At the r²SCAN level, the Hf-Pd-Zn-Sn compound HfPd4Zn2Sn [P4/mmm] shows a PDOS(E_F) of hafnium 5d orbitals per eV per atom of Hf of 0.94, a PDOS(E_F) of palladium 4d orbitals per eV per atom of Pd of 0.22, a PDOS(E_F) of zinc 3d orbitals per eV per atom of Zn of 0.008, a PDOS(E_F) of tin 5s orbitals per eV per atom of Sn of 0.090 and a PDOS(E_F) of tin 5p orbitals per eV per atom of Sn of 0.31.